Simulation summary

With LAK on r²SCAN geometries, we obtain for an In atom (bonded to 6 O; 3.16 Å from the defect) at interstitial H (charge -1; as a hydroxyl; nearest metals In at 2.5 Å, In at 2.7 Å, In at 2.8 Å, In at 3.2 Å and In at 3.3 Å) in amorphous In-Ga-Zn oxide (In:Ga:Zn = 4:1:1) (remark: such values missed their lab check, which had only other elements; a learned potential made the glass; metals trap two of the electrons, and in HSE06 such forms are almost never as stable as charge +1; includes a lasting rearrangement of the glass) a ¹¹⁵In NQCC (C_Q) of -109 MHz.
With LAK on r²SCAN geometries, we obtain for an In atom (bonded to 5 O and 1 H; to 5 O without the defect; 1.87 Å from the defect) at interstitial H (charge -1; as H on metal; nearest metals In at 1.8 Å, In at 1.9 Å, Zn at 2.6 Å, In at 3.2 Å and Zn at 3.5 Å) in amorphous In-Zn mixed oxide with a molar In-to-Zn ratio of 2:1 (remark: such values missed their lab check, which had only other elements; a learned potential made the glass; usually not the lowest form at this charge) a ¹¹⁵In NQCC (C_Q) of 118 MHz.
Calculations on an In atom (bonded to 5 O; 2.73 Å from the defect) at interstitial H (charge +1; as a hydroxyl; nearest metals Ga at 2.5 Å, In at 2.6 Å, In at 2.7 Å, In at 2.8 Å and In at 2.8 Å) in a-In–Ga–Zn–O with cation ratio In:Ga:Zn = 3:2:1 with LAK on r²SCAN geometries (remark: such values missed their lab check, which had only other elements; a learned potential made the glass; the sign means little, as η is near 1) yield a ¹¹⁵In NQCC (C_Q) of 212 MHz.
Calculations on an In atom (bonded to 5 O; to 6 O without the defect; 3.90 Å from the defect) at interstitial H (charge -1; as a hydroxyl; nearest metals In at 2.6 Å, In at 2.7 Å, In at 2.7 Å, In at 2.8 Å and In at 2.9 Å) in glassy In₂O₃ with r²SCAN (remark: such values missed their lab check, which had only other elements; a learned potential made the glass; it may ionize in a larger cell; metals trap two of the electrons, and in HSE06 such forms are almost never as stable as charge +1; includes a lasting rearrangement of the glass) yield a ¹¹⁵In NQCC (C_Q) of 169 MHz and an EFG asymmetry parameter η of 0.34.
With r²SCAN, we obtain for an In atom (bonded to 6 O at 2.11 to 2.25 Å) in amorphous In-Ga mixed oxide with a molar In-to-Ga ratio of 2:1 (pristine structure from quench run 6) (remark: such values missed their lab check, which had only other elements; a learned potential made the glass) a ¹¹⁵In NQCC (C_Q) of 42 MHz and an EFG asymmetry parameter η of 0.53.
Calculations on an In atom (bonded to 6 O; 2.70 Å from the defect) at interstitial H (charge +1; as a hydroxyl; nearest metals Zn at 2.4 Å, Zn at 2.4 Å, In at 2.7 Å, In at 2.9 Å and Ga at 3.0 Å) in a-In–Ga–Zn–O with cation ratio In:Ga:Zn = 3:1:1 with LAK on r²SCAN geometries (remark: such values missed their lab check, which had only other elements; a learned potential made the glass) yield a ¹¹⁵In NQCC (C_Q) of -168 MHz.
Calculations on an In atom (bonded to 5 O; to 6 O without the defect; 2.54 Å from the defect) at an O vacancy (charge 0; the missing O was bonded to 2 In and 1 Zn; nearest metals Zn at 1.7 Å, In at 2.1 Å, In at 2.5 Å, Zn at 2.7 Å and In at 3.0 Å) in amorphous In-Zn oxide (In:Zn = 5:1) with LAK on r²SCAN geometries (remark: such values missed their lab check, which had only other elements; a learned potential made the glass; it may ionize in a larger cell) yield a ¹¹⁵In NQCC (C_Q) of -245 MHz.
Calculations on an In atom (bonded to 5 O; 3.29 Å from the defect) at interstitial H (charge +1; as a hydroxyl; nearest metals Zn at 2.2 Å, Zn at 2.4 Å, Zn at 2.4 Å, Zn at 2.5 Å and Zn at 3.2 Å) in amorphous In-Ga-Zn oxide (In:Ga:Zn = 2:1:3) with LAK on r²SCAN geometries (remark: such values missed their lab check, which had only other elements; a learned potential made the glass; includes a lasting rearrangement of the glass) yield a ¹¹⁵In NQCC (C_Q) of -259 MHz.
Calculations on an In atom (bonded to 6 O; 3.27 Å from the defect) at an O vacancy with one H 2.6 Å away (charge -1; as H on metal; the missing O was bonded to 3 In; the metals nearest to the vacant site are In at 1.5 Å, In at 2.0 Å, In at 2.3 Å, Ga at 3.1 Å and Zn at 3.2 Å) in a-In–Ga–Zn–O with cation ratio In:Ga:Zn = 2:3:1 with HSE06 on r²SCAN geometries (remark: such values missed their lab check, which had only other elements; a learned potential made the glass; metals trap two of the electrons, and in HSE06 such forms are almost never as stable as charge +1; the sign means little, as η is near 1) yield a ¹¹⁵In NQCC (C_Q) of 157 MHz.
Calculations on an In atom (with a share of the trapped electrons; neighbours O at 2.12, 2.18, 2.19, 2.22 and 2.29 Å; nearest metal In at 3.07 Å; 2.4 Å from the defect) at an O vacancy (charge 0; the missing O was bonded to 4 In; nearest metals In at 1.7 Å, In at 2.2 Å, In at 2.4 Å, In at 2.8 Å and In at 3.3 Å) in amorphous In-Ga mixed oxide with a molar In-to-Ga ratio of 3:1 with HSE06 on r²SCAN geometries (remark: such values missed their lab check, which had only other elements; a learned potential made the glass; it may ionize in a larger cell) yield a ¹¹⁵In NQCC (C_Q) of 102 MHz and an EFG asymmetry parameter η of 0.43.
With LAK on r²SCAN geometries, we obtain for an In atom (bonded to 6 O; 2.97 Å from the defect) at interstitial H (charge +1; as a hydroxyl; nearest metals Zn at 2.4 Å, Zn at 2.6 Å, Zn at 2.8 Å, Ga at 2.9 Å and In at 3.0 Å) in amorphous In-Ga-Zn oxide (In:Ga:Zn = 1:1:2) (remark: such values missed their lab check, which had only other elements; a learned potential made the glass; includes a lasting rearrangement of the glass) a ¹¹⁵In NQCC (C_Q) of 230 MHz.
With HSE06 on r²SCAN geometries, we obtain for an In atom (bonded to 5 O; 3.99 Å from the defect) at an O vacancy holding two H (charge 0; as two H on metals; the missing O was bonded to 4 Zn; nearest metals Zn at 1.9 Å, Zn at 1.9 Å, Zn at 1.9 Å, Zn at 2.2 Å and Ga at 3.5 Å) in a-In–Ga–Zn–O with cation ratio In:Ga:Zn = 5:1:6 (remark: such values missed their lab check, which had only other elements; a learned potential made the glass) a ¹¹⁵In NQCC (C_Q) of 219 MHz.
Calculations on an In atom (with a share of the trapped electrons; neighbours O at 2.10, 2.13, 2.26, 2.36 and 2.36 Å; nearest metal Zn at 3.00 Å; 2.18 Å from the defect) at an O vacancy (charge 0; the missing O was bonded to 2 In and 2 Zn; nearest metals Zn at 1.8 Å, In at 2.2 Å, In at 2.2 Å, Zn at 2.4 Å and Zn at 3.1 Å) in amorphous In-Zn mixed oxide with a molar In-to-Zn ratio of 1:3 with LAK on r²SCAN geometries (remark: such values missed their lab check, which had only other elements; a learned potential made the glass; it may ionize in a larger cell) yield a ¹¹⁵In NQCC (C_Q) of -289 MHz and an EFG asymmetry parameter η of 0.55.
With HSE06 on r²SCAN geometries, we obtain for an In atom (bonded to 5 O; 3.57 Å from the defect) at interstitial H (charge -1; as a hydroxyl; nearest metals In at 2.7 Å, Zn at 2.7 Å, Zn at 2.7 Å, Ga at 2.9 Å and Zn at 3.0 Å) in amorphous In-Ga-Zn oxide (In:Ga:Zn = 2:1:2) (remark: such values missed their lab check, which had only other elements; a learned potential made the glass; metals trap two of the electrons, and in HSE06 such forms are almost never as stable as charge +1; includes a lasting rearrangement of the glass) a ¹¹⁵In NQCC (C_Q) of 107 MHz.
With LAK on r²SCAN geometries, we obtain for an In atom (bonded to 5 O; to 6 O without the defect; 2.43 Å from the defect) at an O vacancy (charge +2; the missing O was bonded to 3 In and 1 Zn; nearest metals Zn at 2.4 Å, In at 2.4 Å, In at 2.5 Å, In at 2.7 Å and In at 2.9 Å) in a-In–Ga–Zn–O with cation ratio In:Ga:Zn = 1:3:6 (remark: such values missed their lab check, which had only other elements; a learned potential made the glass; includes a lasting rearrangement of the glass) a ¹¹⁵In NQCC (C_Q) of 230 MHz.
Calculations on an In atom (bonded to 6 O; 2.93 Å from the defect) at interstitial H (charge +1; as a hydroxyl; nearest metals Ga at 2.3 Å, In at 2.7 Å, In at 2.7 Å, In at 2.9 Å and In at 2.9 Å) in a-In–Ga–Zn–O with cation ratio In:Ga:Zn = 3:1:2 with r²SCAN (remark: such values missed their lab check, which had only other elements; a learned potential made the glass; includes a lasting rearrangement of the glass) yield a ¹¹⁵In NQCC (C_Q) of -202 MHz and an EFG asymmetry parameter η of 0.89.
With LAK on r²SCAN geometries, we obtain for an In atom (bonded to 5 O; to 6 O without the defect; 2.61 Å from the defect) at an O vacancy (charge 0; the missing O was bonded to 2 In and 2 Zn; nearest metals Zn at 2.1 Å, Zn at 2.2 Å, In at 2.3 Å, In at 2.6 Å and Zn at 3.3 Å) in amorphous In-Zn mixed oxide with a molar In-to-Zn ratio of 1:2 (remark: such values missed their lab check, which had only other elements; a learned potential made the glass) a ¹¹⁵In NQCC (C_Q) of 217 MHz.
Calculations on an In atom (bonded to 6 O; 3.50 Å from the defect) at interstitial H (charge -1; as a hydroxyl; nearest metals Ga at 2.7 Å, Zn at 2.7 Å, In at 2.8 Å, In at 3.0 Å and In at 3.2 Å) in a-In–Ga–Zn–O with cation ratio In:Ga:Zn = 10:1:1 with r²SCAN (remark: such values missed their lab check, which had only other elements; a learned potential made the glass; it may ionize in a larger cell; metals trap two of the electrons, and in HSE06 such forms are almost never as stable as charge +1; includes a lasting rearrangement of the glass) yield a ¹¹⁵In NQCC (C_Q) of -211 MHz and an EFG asymmetry parameter η of 0.44.
Calculations on an In atom (neighbours O at 2.12, 2.14, 2.15 and 2.23 Å; H at 1.80 Å; nearest metal In at 3.24 Å; 1.8 Å from the defect) at an O vacancy holding two H (charge 0; as two H on metals; the missing O was bonded to 2 In and 2 Ga; nearest metals Ga at 2.2 Å, Ga at 2.2 Å, In at 2.3 Å, In at 2.8 Å and In at 3.4 Å) in amorphous In-Ga mixed oxide with a molar In-to-Ga ratio of 1:1 with LAK on r²SCAN geometries (remark: such values missed their lab check, which had only other elements; a learned potential made the glass) yield a ¹¹⁵In NQCC (C_Q) of 263 MHz and an EFG asymmetry parameter η of 0.82.
With HSE06 on r²SCAN geometries, we obtain for an In atom (bonded to 6 O; to 5 O without the defect; 2.98 Å from the defect) at interstitial H (charge +1; as a hydroxyl; nearest metals In at 2.7 Å, Zn at 2.9 Å, In at 3.0 Å, Zn at 3.0 Å and In at 3.0 Å) in a-In–Ga–Zn–O with cation ratio In:Ga:Zn = 2:2:1 (remark: such values missed their lab check, which had only other elements; a learned potential made the glass; includes a lasting rearrangement of the glass) a ¹¹⁵In NQCC (C_Q) of -195 MHz.
With r²SCAN, we obtain for an In atom (bonded to 5 O at 2.03 to 2.36 Å) in a-In–Ga–Zn–O with cation ratio In:Ga:Zn = 1:4:1 (pristine structure from quench run 3) (remark: such values missed their lab check, which had only other elements; a learned potential made the glass) a ¹¹⁵In NQCC (C_Q) of 96 MHz and an EFG asymmetry parameter η of 0.39.
Calculations on an In atom (bonded to 5 O; 3.67 Å from the defect) at interstitial H (charge -1; as a hydroxyl; nearest metals Ga at 2.3 Å, Ga at 2.4 Å, Ga at 2.6 Å, Ga at 3.0 Å and In at 3.3 Å) in amorphous In-Ga mixed oxide with a molar In-to-Ga ratio of 1:2 with HSE06 on r²SCAN geometries (remark: such values missed their lab check, which had only other elements; a learned potential made the glass; metals trap two of the electrons, and in HSE06 such forms are almost never as stable as charge +1) yield a ¹¹⁵In NQCC (C_Q) of 212 MHz.
Calculations on an In atom (bonded to 5 O; 3.30 Å from the defect) at an O vacancy holding one H (charge -1; as H on metal; the missing O was bonded to 1 In, 1 Ga and 1 Zn; nearest metals Ga at 1.5 Å, In at 1.8 Å, Zn at 2.1 Å, In at 3.6 Å and In at 3.6 Å) in a-In–Ga–Zn–O with cation ratio In:Ga:Zn = 2:1:1 with LAK on r²SCAN geometries (remark: such values missed their lab check, which had only other elements; a learned potential made the glass; it may ionize in a larger cell; metals trap two of the electrons, and in HSE06 such forms are almost never as stable as charge +1) yield a ¹¹⁵In NQCC (C_Q) of 242 MHz.
Calculations on an In atom (bonded to 5 O; to 6 O without the defect; 2.46 Å from the defect) at an O vacancy (charge +2; the missing O was bonded to 3 In and 1 Zn; nearest metals Zn at 1.8 Å, In at 2.5 Å, In at 2.7 Å, In at 2.7 Å and Zn at 3.0 Å) in amorphous In-Zn mixed oxide with a molar In-to-Zn ratio of 1:1 with r²SCAN (remark: such values missed their lab check, which had only other elements; a learned potential made the glass; includes a lasting rearrangement of the glass) yield a ¹¹⁵In NQCC (C_Q) of 370 MHz and an EFG asymmetry parameter η of 0.53.